First-principles data

IrGe4 (P3121), As substituting for Ge (site 2 of 3), 1 in 24 / MACE-MPA-0 (machine-learned potential) / substitutional energy 0.0 eV
tetragonal CoAgAl₂ (No. 119), Cu_Co center, 1 in 9 / PET-OMat-S (machine-learned potential) / substitutional energy 0.3 eV